Calculated properties

According to r²SCAN+rVV10, a-Sb₅Te₂₃Se₇₂ (at.%) has an energy of formation of 0.058 eV/atom.

According to r²SCAN+rVV10, a-As₁₆Te₃₁Se₅₃ (at.%) has an energy of formation of 0.043 eV/atom.

At the r²SCAN+D3 level, a-Sb₁₆Se₈₄ (at.%) (remark: a learned potential made the glass; the network and its density may be an artifact of the potential) shows a ΔEf of -0.014 eV/atom.

At the r²SCAN+rVV10 level, a-In₅Te₄₀Se₅₅ (at.%) shows an energy of formation of 0.013 eV/atom.

At the r²SCAN+rVV10 level, amorphous Ge8In5Te69Se18 shows an energy of formation of 0.003 eV/atom.

At the r²SCAN+rVV10 level, amorphous As7S73Te20 shows an energy of formation of 0.065 eV/atom.

According to r²SCAN+rVV10, amorphous Sb5S73Te22 has an energy of formation of 0.064 eV/atom.

According to r²SCAN+rVV10, a-Sb₁₈Te₈₂ (at.%) has an energy of formation of 0.064 eV/atom.

According to r²SCAN+D3, a-Si₅Sb₂₁Se₇₄ (at.%) (remark: a learned potential made the glass; the network and its density may be an artifact of the potential) has a ΔEf of -0.134 eV/atom.